Relaxed structures from a DFT study of interstitial H in amorphous In-Ga-Sn-Zn oxide (In:Ga:Sn:Zn = 2:1:1:2)

They can include metastable forms and reference structures, such as a clean host or a free molecule. Learned potentials proposed many of the starting structures, and made any amorphous part.

A periodic cell (Ga10HIn20O85Sn10Zn20, charge +1), relaxed in r2SCAN:
146
Lattice="12.1761 0 0 0 12.1761 0 0 0 12.1761" pbc="T T T"
O 8.974 0.078 0.033
O 11.138 9.692 0.105
Zn 3.173 5.329 0.181
O 0.345 0.329 0.274
In 9.824 2.213 0.303
O 4.703 3.825 0.421
Ga 6.542 3.772 0.449
O 3.143 11.754 0.656
O 7.542 2.273 0.927
O 2.202 2.336 1.031
O 1.546 8.018 1.075
In 7.095 0.124 1.159
Ga 6.103 6.74 1.202
Zn 10.066 11.033 1.171
Zn 0.603 3.533 1.257
O 1.532 5.189 1.279
O 7.177 5.257 1.447
In 9.444 5.866 1.447
O 4.289 6.517 1.48
Zn 3.5 8.303 1.48
O 6.943 8.381 1.485
O 11.142 7.109 1.633
Ga 3.822 2.89 1.705
Zn 12.056 9.082 1.675
O 10.331 1.073 2.007
O 9.784 3.856 1.961
O 5.643 10.955 2.056
O 4.682 1.417 2.406
Sn 0.735 6.595 2.42
In 0.18 0.606 2.486
O 8.51 10.786 2.475
O 11.64 10.805 2.51
Sn 3.835 11.659 2.585
Zn 8.164 2.826 2.743
Zn 8.352 8.755 2.838
O 3.188 9.696 2.804
O 0.348 2.712 3.107
O 3.478 3.872 3.208
O 8.641 6.792 3.176
O 7.17 0.756 3.282
Zn 4.03 5.698 3.38
O 2.188 0.514 3.47
O 6.485 3.487 3.52
O 0.497 8.424 3.601
In 9.331 0.281 3.739
O 2.377 6.682 3.758
O 11.859 5.598 3.924
O 5.652 6.637 3.925
In 6.607 10.93 3.929
In 10.824 3.637 4.01
In 7.273 5.367 4.087
O 9.919 8.922 4.193
Sn 5.637 1.798 4.253
In 2.166 2.676 4.289
O 9.191 2.278 4.369
Sn 2.373 8.729 4.442
In 11.744 10.217 4.52
O 4.719 11.812 4.508
O 11.306 0.233 4.603
O 7.121 9.069 4.673
In 10.113 6.803 4.788
O 9.265 4.848 4.858
Ga 5.756 7.929 5.239
O 1.57 10.408 5.221
O 8.341 11.424 5.346
O 3.947 2.018 5.42
O 4.116 8.69 5.424
In 1.101 5.917 5.538
In 2.763 12.087 5.56
O 1.545 3.958 5.766
Sn 8.913 9.49 5.872
O 6.765 1.736 5.973
In 8.384 3.278 6.107
O 6.96 4.814 6.111
Ga 11.448 1.281 6.159
O 11.038 3.093 6.197
O 1.712 7.76 6.18
O 1.127 1.155 6.421
O 10.896 9.798 6.433
O 4.122 5.573 6.535
O 11.391 6.537 6.517
O 8.782 7.552 6.484
Zn 3.562 7.461 7.005
O 6.003 7.534 7.049
Zn 2.99 4.106 7.077
Zn 5.123 2.057 7.236
Zn 0.023 8.169 7.176
In 8.015 0.197 7.282
O 10.312 0.438 7.375
H 4.795 11.853 7.487
Zn 12.153 4.13 7.619
O 8.018 10.052 7.581
O 3.029 11.814 7.584
Sn 5.846 5.418 7.655
O 5.632 0.127 7.755
O 8.545 2.386 7.986
Zn 10.01 6.369 8.018
O 1.583 5.286 8.071
O 3.336 2.538 8.169
In 11.285 10.929 8.191
Sn 7.587 8.177 8.289
Sn 1.809 1.174 8.411
O 5.965 3.473 8.362
O 3.353 8.423 8.623
O 0.377 9.279 8.582
O 0.227 2.517 8.844
O 7.409 6.179 8.772
In 2.265 10.167 8.786
Zn 10.353 2.62 8.931
O 10.657 4.739 8.878
O 9.47 7.917 9.066
O 4.514 5.829 9.208
O 0.794 11.81 9.209
O 7.762 0.139 9.411
Ga 2.662 5.602 9.489
Sn 7.351 2.611 9.682
O 6.291 9.015 9.693
In 5.67 11.887 9.832
O 10.454 10.927 10.039
O 3.803 11.085 10.034
Zn 4.026 2.812 10.148
In 4.614 7.729 10.108
O 2.372 1.556 10.437
O 5.656 1.748 10.435
O 9.236 2.439 10.51
Zn 0.961 3.149 10.574
Ga 8.781 11.323 10.631
O 2.641 4.183 10.687
Zn 7.707 5.957 10.663
Zn 11.034 5.275 10.765
O 11.955 7.07 10.762
O 7.092 4.16 10.93
O 2.733 6.837 10.931
In 10.228 8.315 10.965
O 1.675 9.709 11.058
Zn 12.142 11.047 11.14
O 8.516 9.553 11.33
Ga 1.263 7.894 11.385
O 6.255 7.08 11.505
O 9.411 6.278 11.565
Ga 3.328 10.389 11.618
O 6.397 11.184 11.664
O 11.648 3.549 11.801
Sn 6.623 9.18 11.807
O 4.462 8.999 12.016
Ga 2.031 0.894 12.094

A periodic cell (Ga10HIn20O85Sn10Zn20, charge +1), relaxed in HSE06:
146
Lattice="12.1761 0 0 0 12.1761 0 0 0 12.1761" pbc="T T T"
O 8.967 0.07 0.03
O 11.118 9.69 0.105
Zn 3.161 5.332 0.184
O 0.366 0.313 0.297
In 9.798 2.21 0.307
O 4.714 3.812 0.43
Ga 6.549 3.765 0.445
O 3.159 11.753 0.661
O 7.538 2.261 0.937
O 2.209 2.342 1.028
O 1.536 8.016 1.068
In 7.112 0.097 1.174
Ga 6.107 6.74 1.184
Zn 10.066 11.042 1.183
Zn 0.602 3.533 1.263
O 1.519 5.197 1.29
O 7.173 5.256 1.432
In 9.439 5.86 1.463
O 4.298 6.524 1.475
Zn 3.494 8.306 1.467
O 6.948 8.38 1.461
O 11.136 7.096 1.638
Ga 3.827 2.886 1.706
Zn 12.05 9.084 1.67
O 10.321 1.07 2.004
O 9.779 3.856 1.965
O 5.646 10.974 2.082
O 4.668 1.418 2.431
Sn 0.724 6.603 2.416
In 0.167 0.605 2.497
O 8.507 10.803 2.489
O 11.638 10.806 2.519
Sn 3.834 11.66 2.594
Zn 8.165 2.825 2.751
O 3.191 9.698 2.803
Zn 8.323 8.753 2.854
O 0.34 2.705 3.117
O 3.478 3.875 3.199
O 8.631 6.778 3.185
O 7.16 0.76 3.295
Zn 4.023 5.711 3.368
O 2.183 0.514 3.468
O 6.501 3.486 3.552
O 0.498 8.429 3.594
In 9.324 0.284 3.749
O 2.364 6.694 3.737
O 11.846 5.606 3.917
O 5.656 6.63 3.942
In 10.82 3.635 4.026
In 6.596 10.952 3.954
In 7.267 5.368 4.108
O 9.909 8.911 4.202
Sn 5.63 1.804 4.254
In 2.173 2.683 4.273
O 9.194 2.273 4.383
Sn 2.371 8.729 4.428
In 11.741 10.213 4.515
O 4.7 11.806 4.511
O 11.295 0.228 4.601
O 7.11 9.089 4.67
In 10.092 6.794 4.8
O 9.259 4.836 4.865
Ga 5.754 7.936 5.238
O 1.569 10.403 5.201
O 3.946 2.022 5.403
O 4.106 8.675 5.408
O 8.339 11.424 5.357
In 1.08 5.92 5.511
In 2.748 12.084 5.557
O 1.568 3.981 5.734
Sn 8.916 9.492 5.869
O 6.75 1.727 5.97
In 8.344 3.26 6.097
O 6.97 4.823 6.125
Ga 11.45 1.277 6.156
O 11.072 3.088 6.184
O 1.715 7.744 6.151
O 1.124 1.141 6.429
O 10.892 9.815 6.423
O 11.39 6.551 6.509
O 8.787 7.566 6.483
O 4.138 5.576 6.556
Zn 3.558 7.467 6.999
O 6.018 7.538 7.04
Zn 2.986 4.113 7.068
Zn 0.043 8.193 7.14
Zn 5.123 2.047 7.242
In 8.036 0.18 7.296
O 10.315 0.424 7.363
H 4.791 11.858 7.509
Zn 12.167 4.121 7.63
O 8.021 10.034 7.57
O 3.027 11.82 7.574
Sn 5.849 5.428 7.658
O 5.629 0.125 7.771
O 8.536 2.382 7.981
Zn 10.033 6.374 8.025
O 1.595 5.274 8.081
O 3.328 2.533 8.166
In 11.303 10.937 8.189
Sn 7.592 8.171 8.281
Sn 1.811 1.174 8.407
O 5.974 3.486 8.351
O 0.407 9.307 8.542
O 3.364 8.441 8.617
O 0.232 2.508 8.844
O 7.397 6.187 8.771
In 2.284 10.183 8.785
Zn 10.345 2.647 8.949
O 10.669 4.739 8.889
O 9.456 7.9 9.082
O 4.518 5.843 9.207
O 0.809 11.816 9.199
O 7.771 0.102 9.404
Ga 2.675 5.594 9.494
Sn 7.347 2.631 9.667
O 6.301 8.994 9.687
In 5.69 11.89 9.843
O 10.473 10.94 10.03
O 3.824 11.089 10.032
Zn 4.016 2.794 10.143
In 4.612 7.737 10.096
O 2.367 1.546 10.444
O 5.675 1.751 10.406
O 9.213 2.429 10.514
Zn 0.965 3.133 10.576
Ga 8.801 11.314 10.627
O 2.645 4.181 10.691
Zn 7.702 5.96 10.665
Zn 11.035 5.282 10.782
O 11.947 7.09 10.77
O 7.102 4.155 10.93
O 2.728 6.841 10.92
In 10.213 8.301 10.981
O 1.687 9.714 11.059
Zn 12.145 11.041 11.148
O 8.513 9.55 11.315
Ga 1.265 7.902 11.378
O 6.252 7.088 11.498
O 9.406 6.276 11.586
Ga 3.342 10.398 11.612
O 6.39 11.171 11.678
O 11.646 3.54 11.802
Sn 6.626 9.173 11.787
O 4.464 9.001 12.001
Ga 2.041 0.891 12.108

A periodic cell (Ga10HIn20O85Sn10Zn20, charge -1), relaxed in r2SCAN:
146
Lattice="12.1761 0 0 0 12.1761 0 0 0 12.1761" pbc="T T T"
O 8.995 0.046 0.11
Zn 3.202 5.305 0.192
O 0.262 0.424 0.361
In 10.025 2.251 0.411
Ga 6.567 3.741 0.396
O 4.744 3.882 0.5
O 3.095 11.78 0.597
O 7.572 2.261 0.859
Zn 9.727 10.584 0.915
In 7.056 0.157 1.05
O 2.247 2.406 0.951
O 1.546 8.08 1.099
O 1.512 5.258 1.23
Ga 6.067 6.678 1.226
Zn 0.682 3.556 1.339
O 7.206 5.234 1.377
In 9.429 5.884 1.425
O 4.254 6.488 1.497
O 11.11 7.184 1.51
Zn 3.55 8.303 1.483
Ga 3.825 2.906 1.735
O 6.631 8.372 1.684
Zn 12.108 9.206 1.663
O 9.762 3.883 1.944
O 5.567 10.996 1.915
O 10.33 1.23 2.162
Sn 0.679 6.657 2.346
O 4.674 1.423 2.381
In 0.118 0.538 2.546
O 8.439 10.672 2.454
Sn 3.776 11.682 2.535
O 11.485 10.762 2.565
Zn 8.124 2.754 2.7
Zn 8.312 8.649 2.787
O 3.197 9.69 2.786
O 0.348 2.731 3.121
O 7.148 0.723 3.177
O 3.355 3.867 3.227
O 8.627 6.733 3.175
O 2.16 0.457 3.355
O 6.433 3.472 3.433
Zn 3.989 5.662 3.369
O 0.479 8.413 3.624
In 9.272 0.208 3.691
O 2.364 6.719 3.684
O 11.793 5.625 3.821
In 6.551 10.801 3.751
In 10.751 3.578 3.938
O 5.618 6.51 3.968
In 7.278 5.283 4.099
Sn 5.655 1.761 4.217
O 9.912 8.813 4.248
O 9.099 2.251 4.346
In 2.095 2.707 4.417
Sn 2.369 8.764 4.436
O 4.713 11.772 4.439
O 11.223 0.197 4.604
O 7.093 8.949 4.607
In 11.687 10.166 4.592
O 9.267 4.82 4.869
In 10.104 6.755 4.865
Ga 5.735 7.864 5.204
O 1.555 10.439 5.168
O 8.142 11.301 5.155
In 1.078 6.028 5.336
O 3.974 1.988 5.364
O 4.133 8.694 5.385
In 2.803 12.097 5.553
Sn 8.81 9.473 5.832
O 1.316 1.436 5.904
O 6.726 1.785 5.934
O 1.447 4.131 5.871
Ga 11.63 1.322 6.009
O 10.966 3.051 6.128
O 6.98 4.767 6.121
In 8.44 3.19 6.158
O 1.782 7.744 6.176
O 10.635 10.105 6.418
O 4.063 5.543 6.594
O 11.464 6.364 6.585
O 8.825 7.535 6.564
Zn 3.611 7.48 6.999
O 5.976 7.487 7.029
In 7.559 0.052 7.09
H 9.216 0.627 7.106
Zn 4.863 1.872 7.21
Zn 2.892 4.137 7.163
Zn 12.071 4.306 7.446
O 7.763 9.983 7.474
O 11.699 0.542 7.634
Sn 5.832 5.395 7.618
O 2.583 11.846 7.588
O 5.598 0.13 7.742
Zn 0.613 7.428 7.84
Zn 9.989 6.49 8.039
O 3.079 2.481 8.111
O 8.587 3.019 8.224
O 1.52 5.668 8.227
O 5.695 3.434 8.263
Sn 7.553 8.158 8.305
In 11.316 10.758 8.252
Sn 1.408 1.12 8.427
O 0.423 9.143 8.502
O 3.374 8.404 8.649
O 0.257 2.82 8.809
O 7.394 6.16 8.769
O 10.733 4.933 8.93
In 2.256 10.158 8.853
Zn 10.381 2.957 9.028
O 4.598 5.875 9.243
O 9.414 8.005 9.154
O 7.666 0.604 9.45
Sn 7.073 2.618 9.49
Ga 2.763 5.673 9.543
O 0.795 11.647 9.554
O 6.412 8.989 9.801
In 5.678 11.889 9.772
Zn 3.825 2.693 10.012
O 10.231 11.004 9.975
O 3.843 11.064 10.006
In 4.672 7.776 10.157
O 2.155 1.583 10.418
O 5.456 1.771 10.446
Ga 9.169 0.196 10.454
O 9.809 1.951 10.566
Zn 0.961 3.258 10.585
O 2.684 4.208 10.664
Zn 7.72 5.907 10.652
O 12.023 7.103 10.722
Zn 11.153 5.317 10.824
O 7.28 4.018 10.889
O 2.811 6.853 11.012
In 10.219 8.225 11.063
O 1.802 9.637 11.058
Zn 12.068 11.155 11.18
Ga 1.315 7.905 11.415
O 9.451 6.157 11.529
O 6.303 7.038 11.55
Ga 3.393 10.401 11.607
O 6.475 11.132 11.579
O 11.713 3.659 11.874
Sn 6.701 9.157 11.934
O 4.517 9.007 12.029
Ga 1.953 0.922 12.095
O 8.665 9.066 12.175
O 11.275 9.703 12.16

A periodic cell (Ga10HIn20O85Sn10Zn20, charge -1), relaxed in HSE06:
146
Lattice="12.1761 0 0 0 12.1761 0 0 0 12.1761" pbc="T T T"
O 8.965 0.045 0.104
Zn 3.19 5.309 0.199
O 0.299 0.396 0.381
In 10.023 2.265 0.427
Ga 6.567 3.733 0.382
O 4.749 3.877 0.509
O 3.13 11.78 0.595
O 7.557 2.254 0.868
Zn 9.681 10.574 0.885
O 2.261 2.41 0.953
In 7.052 0.151 1.054
O 1.529 8.08 1.101
Ga 6.069 6.675 1.201
Zn 0.693 3.558 1.347
O 7.204 5.232 1.348
O 1.509 5.268 1.258
In 9.423 5.875 1.44
O 4.263 6.492 1.496
O 11.102 7.168 1.529
Zn 3.541 8.302 1.472
O 6.647 8.364 1.649
Ga 3.837 2.899 1.743
Zn 12.081 9.203 1.657
O 5.58 11.005 1.939
O 9.761 3.881 1.95
O 10.335 1.211 2.146
O 4.676 1.419 2.4
Sn 0.672 6.667 2.356
O 8.449 10.668 2.467
Sn 3.785 11.672 2.541
In 0.119 0.525 2.551
O 11.515 10.753 2.592
Zn 8.122 2.749 2.706
Zn 8.282 8.64 2.816
O 3.206 9.682 2.789
O 0.342 2.728 3.127
O 7.152 0.724 3.182
O 3.366 3.865 3.228
O 8.615 6.715 3.182
O 2.166 0.435 3.333
Zn 3.985 5.674 3.364
O 6.45 3.47 3.462
O 0.482 8.404 3.634
In 9.28 0.208 3.689
O 2.356 6.722 3.682
O 11.786 5.632 3.825
In 6.56 10.823 3.765
In 10.752 3.578 3.95
O 5.624 6.505 3.987
In 7.272 5.282 4.126
Sn 5.66 1.761 4.218
O 9.112 2.246 4.348
O 9.91 8.794 4.269
In 2.102 2.724 4.408
Sn 2.369 8.759 4.429
O 4.707 11.766 4.441
O 11.218 0.196 4.601
O 7.084 8.968 4.608
In 11.693 10.158 4.598
O 9.265 4.812 4.873
In 10.093 6.746 4.873
Ga 5.735 7.871 5.204
O 1.56 10.428 5.159
O 8.155 11.299 5.158
In 1.061 6.033 5.328
O 3.988 1.988 5.354
O 4.124 8.677 5.376
In 2.787 12.096 5.536
O 1.332 1.441 5.848
Sn 8.817 9.474 5.835
O 6.738 1.767 5.923
O 1.458 4.148 5.856
Ga 11.656 1.327 5.991
O 10.987 3.047 6.117
O 6.993 4.768 6.138
In 8.426 3.18 6.15
O 1.785 7.733 6.159
O 10.635 10.114 6.415
O 4.076 5.542 6.607
O 11.461 6.372 6.584
O 8.824 7.543 6.565
Zn 3.611 7.481 6.996
O 5.986 7.487 7.022
In 7.558 0.041 7.091
H 9.215 0.582 7.163
Zn 4.853 1.866 7.205
Zn 2.885 4.146 7.162
Zn 12.078 4.301 7.454
O 7.762 9.968 7.464
O 11.751 0.532 7.604
Sn 5.832 5.402 7.618
O 2.576 11.857 7.573
O 5.623 0.147 7.767
Zn 0.628 7.448 7.817
Zn 9.988 6.485 8.039
O 3.066 2.478 8.11
O 8.579 2.996 8.211
O 5.695 3.443 8.248
O 1.529 5.675 8.229
In 11.328 10.775 8.241
Sn 7.551 8.152 8.299
Sn 1.416 1.115 8.445
O 0.436 9.168 8.476
O 3.367 8.414 8.646
O 0.259 2.804 8.808
O 7.379 6.164 8.767
In 2.262 10.171 8.845
O 10.734 4.927 8.938
Zn 10.367 2.963 9.043
O 4.589 5.889 9.236
O 9.397 7.988 9.162
O 7.658 0.634 9.488
Sn 7.056 2.623 9.47
Ga 2.76 5.683 9.55
O 0.81 11.65 9.552
O 6.409 8.969 9.79
In 5.672 11.919 9.792
Zn 3.805 2.702 10.009
O 3.854 11.057 9.995
O 10.253 11.052 9.956
In 4.664 7.782 10.142
O 2.151 1.579 10.431
O 5.443 1.79 10.427
Ga 9.171 0.218 10.458
O 9.838 1.955 10.595
Zn 0.955 3.246 10.586
O 2.673 4.219 10.663
Zn 7.711 5.901 10.653
O 12.011 7.119 10.738
Zn 11.144 5.328 10.836
O 7.282 4 10.875
O 2.802 6.862 11.011
In 10.204 8.215 11.062
O 1.805 9.643 11.06
Zn 12.066 11.157 11.18
Ga 1.311 7.916 11.418
O 6.29 7.041 11.534
O 9.442 6.159 11.55
Ga 3.398 10.405 11.595
O 6.442 11.126 11.589
O 11.717 3.665 11.884
Sn 6.688 9.152 11.91
O 4.513 9.005 12.015
Ga 1.975 0.919 12.114
O 8.642 9.085 12.114
O 11.247 9.702 12.155

A periodic cell (Ga10HIn20O85Sn10Zn20, charge -1), relaxed in r2SCAN:
146
Lattice="12.1761 0 0 0 12.1761 0 0 0 12.1761" pbc="T T T"
O 8.999 0.037 0.108
Zn 3.221 5.306 0.188
O 0.347 0.41 0.348
In 10.029 2.29 0.425
Ga 6.626 3.733 0.42
O 4.8 3.859 0.484
O 3.192 11.757 0.604
O 7.629 2.262 0.911
Zn 9.732 10.561 0.867
O 2.306 2.392 0.987
In 7.081 0.151 1.06
O 1.585 8.043 1.125
Ga 6.09 6.67 1.214
O 1.56 5.24 1.277
Zn 0.728 3.542 1.353
O 7.242 5.237 1.394
In 9.47 5.877 1.425
O 4.279 6.466 1.507
Zn 3.58 8.287 1.477
O 11.158 7.144 1.617
O 6.683 8.36 1.649
Ga 3.902 2.893 1.74
Zn 12.09 9.147 1.683
O 9.827 3.891 1.987
O 5.644 10.984 1.956
O 10.377 1.224 2.132
O 4.754 1.417 2.413
Sn 0.745 6.623 2.432
O 8.474 10.671 2.439
In 0.17 0.547 2.513
O 11.534 10.781 2.543
Sn 3.848 11.661 2.547
Zn 8.247 2.76 2.751
Zn 8.314 8.664 2.797
O 3.275 9.661 2.8
O 0.402 2.702 3.123
O 7.223 0.711 3.216
O 3.438 3.848 3.236
O 8.652 6.745 3.165
O 2.215 0.422 3.307
Zn 4.016 5.662 3.413
O 6.554 3.459 3.473
In 9.345 0.172 3.638
O 0.52 8.435 3.613
O 2.385 6.68 3.79
In 6.614 10.827 3.809
O 11.884 5.595 3.924
In 10.864 3.575 4.019
O 5.655 6.54 3.961
In 7.313 5.313 4.096
O 9.937 8.853 4.204
Sn 5.765 1.767 4.255
O 9.235 2.216 4.403
In 2.193 2.623 4.363
Sn 2.405 8.744 4.429
O 4.755 11.767 4.467
O 11.239 0.201 4.637
O 7.12 8.975 4.64
In 11.755 10.226 4.553
In 10.144 6.774 4.779
O 9.314 4.822 4.861
Ga 5.758 7.873 5.228
O 1.621 10.439 5.166
O 8.275 11.306 5.202
O 4.126 2.039 5.402
O 4.135 8.657 5.425
H 1.625 1.37 5.594
In 1.13 5.958 5.557
In 2.864 12.075 5.583
O 1.483 3.981 5.827
Sn 8.906 9.454 5.846
O 6.902 1.739 5.97
O 6.985 4.777 6.108
Ga 11.06 1.19 6.231
In 8.476 3.256 6.159
O 1.72 7.817 6.189
O 10.998 3.045 6.254
O 4.095 5.572 6.525
O 11.425 6.594 6.508
O 8.817 7.524 6.528
O 10.859 9.844 6.451
Zn 3.559 7.475 7.025
O 6.008 7.496 7.045
In 7.713 0.029 7.141
O 0.272 0.43 7.144
Zn 2.987 4.101 7.112
Zn 0.014 8.268 7.147
Zn 4.965 1.832 7.237
O 9.778 0.397 7.326
O 7.914 9.985 7.516
Zn 0.083 4.103 7.592
Sn 5.838 5.402 7.61
O 2.816 11.851 7.624
O 5.705 0.095 7.72
Zn 10.101 6.431 8.034
O 3.156 2.455 8.106
O 1.642 5.348 8.091
O 8.605 3.045 8.217
In 11.298 11.097 8.18
O 5.727 3.434 8.283
Sn 7.608 8.124 8.279
Sn 1.625 1.095 8.532
O 0.332 9.374 8.565
O 3.384 8.419 8.656
O 7.4 6.135 8.773
O 0.241 2.614 8.928
O 10.852 4.884 8.924
In 2.251 10.16 8.852
Zn 10.367 2.957 9.059
O 9.465 7.925 9.123
O 4.569 5.86 9.201
O 7.718 0.575 9.393
Sn 7.134 2.614 9.504
Ga 2.721 5.65 9.503
O 0.831 11.746 9.582
In 5.705 11.866 9.747
O 6.446 8.959 9.773
Zn 3.937 2.764 10.044
O 3.861 11.054 10.005
O 10.333 11.087 10.008
In 4.691 7.748 10.13
O 5.532 1.751 10.444
Ga 9.188 0.213 10.46
O 2.332 1.589 10.476
O 9.688 2.022 10.595
Zn 1.018 3.198 10.637
O 2.706 4.21 10.681
Zn 7.756 5.902 10.652
Zn 11.207 5.304 10.839
O 12.047 7.082 10.782
O 7.314 4.015 10.906
O 2.81 6.835 10.975
In 10.266 8.228 11.008
O 1.809 9.643 11.073
Zn 12.116 11.127 11.185
Ga 1.342 7.898 11.438
O 9.493 6.143 11.53
O 6.316 7.013 11.534
Ga 3.426 10.378 11.6
O 6.477 11.125 11.576
O 11.748 3.635 11.892
Sn 6.726 9.142 11.898
O 4.542 8.976 12.014
Ga 2.049 0.901 12.13
O 8.692 9.071 12.091
O 11.298 9.673 12.171

A periodic cell (Ga10HIn20O85Sn10Zn20, charge -1), relaxed in HSE06:
146
Lattice="12.1761 0 0 0 12.1761 0 0 0 12.1761" pbc="T T T"
O 8.98 0.031 0.101
Zn 3.211 5.31 0.196
O 0.371 0.396 0.364
In 10.042 2.302 0.441
Ga 6.629 3.717 0.408
O 4.808 3.847 0.501
O 3.21 11.752 0.609
Zn 9.704 10.553 0.846
O 7.617 2.247 0.921
O 2.319 2.39 0.994
In 7.094 0.129 1.074
O 1.574 8.04 1.116
Ga 6.095 6.663 1.189
O 1.56 5.249 1.303
Zn 0.746 3.544 1.369
O 7.244 5.231 1.362
In 9.463 5.868 1.439
O 4.291 6.469 1.504
Zn 3.576 8.286 1.465
O 11.15 7.128 1.617
O 6.694 8.351 1.617
Zn 12.096 9.159 1.665
Ga 3.91 2.886 1.754
O 9.827 3.888 1.989
O 5.647 10.999 1.981
O 10.377 1.209 2.124
O 4.745 1.414 2.447
Sn 0.732 6.634 2.429
O 8.474 10.682 2.446
In 0.167 0.54 2.517
O 11.559 10.777 2.554
Sn 3.848 11.655 2.558
Zn 8.245 2.763 2.75
Zn 8.28 8.659 2.82
O 3.273 9.656 2.799
O 0.397 2.696 3.139
O 7.215 0.713 3.231
O 3.438 3.843 3.243
O 8.639 6.728 3.172
O 2.21 0.407 3.299
Zn 4.009 5.67 3.404
O 6.57 3.465 3.497
In 9.338 0.178 3.642
O 0.52 8.432 3.607
O 2.372 6.686 3.775
In 6.606 10.849 3.83
O 11.87 5.604 3.918
In 10.862 3.573 4.032
O 5.656 6.532 3.982
In 7.307 5.316 4.123
O 9.923 8.839 4.214
Sn 5.77 1.78 4.259
O 9.239 2.218 4.402
In 2.197 2.626 4.367
Sn 2.4 8.738 4.418
In 11.751 10.219 4.545
O 4.73 11.748 4.474
O 11.224 0.191 4.636
O 7.103 8.992 4.636
In 10.125 6.769 4.79
O 9.314 4.816 4.866
Ga 5.752 7.88 5.23
O 1.614 10.422 5.155
O 8.272 11.302 5.205
O 4.141 2.042 5.397
O 4.121 8.641 5.415
In 1.106 5.959 5.529
H 1.632 1.367 5.584
In 2.844 12.058 5.569
O 1.497 4.002 5.814
Sn 8.907 9.46 5.845
O 6.91 1.73 5.962
O 7.003 4.785 6.126
Ga 11.057 1.186 6.226
O 11.011 3.037 6.242
In 8.465 3.248 6.155
O 1.718 7.797 6.166
O 10.854 9.856 6.436
O 4.111 5.575 6.542
O 11.42 6.603 6.503
O 8.816 7.541 6.528
Zn 3.549 7.477 7.022
O 6.023 7.501 7.039
In 7.723 0.027 7.145
O 0.268 0.44 7.148
Zn 2.985 4.109 7.112
Zn 0.03 8.287 7.116
Zn 4.951 1.821 7.234
O 9.775 0.392 7.316
O 7.921 9.978 7.511
Zn 0.096 4.099 7.607
Sn 5.842 5.414 7.609
O 2.807 11.859 7.607
O 5.737 0.111 7.747
Zn 10.118 6.433 8.044
O 3.146 2.45 8.108
O 1.654 5.339 8.106
O 8.599 3.031 8.209
In 11.312 11.104 8.171
O 5.727 3.446 8.261
Sn 7.614 8.122 8.274
Sn 1.624 1.093 8.531
O 0.356 9.401 8.527
O 3.389 8.436 8.651
O 7.389 6.143 8.771
O 0.25 2.606 8.925
O 10.859 4.88 8.937
In 2.265 10.173 8.851
Zn 10.357 2.964 9.071
O 9.456 7.912 9.135
O 4.57 5.872 9.197
O 7.724 0.607 9.414
Sn 7.111 2.621 9.475
Ga 2.732 5.642 9.513
O 0.852 11.746 9.576
O 6.45 8.94 9.765
In 5.713 11.885 9.766
Zn 3.913 2.753 10.047
O 3.878 11.059 10
O 10.354 11.134 9.991
In 4.688 7.755 10.114
O 5.523 1.763 10.419
Ga 9.198 0.239 10.465
O 2.32 1.58 10.486
O 9.742 2.022 10.624
Zn 1.014 3.182 10.642
O 2.703 4.211 10.691
Zn 7.748 5.889 10.652
O 12.04 7.095 10.792
O 7.318 3.99 10.892
Zn 11.205 5.311 10.856
O 2.806 6.838 10.967
In 10.254 8.21 11.021
O 1.822 9.644 11.069
Zn 12.108 11.14 11.178
Ga 1.344 7.905 11.429
O 6.308 7.015 11.519
O 9.485 6.138 11.55
Ga 3.437 10.385 11.592
O 6.461 11.113 11.587
O 11.762 3.64 11.908
Sn 6.72 9.132 11.875
O 4.542 8.975 11.998
Ga 2.063 0.897 12.146
O 8.677 9.079 12.052
O 11.28 9.674 12.161
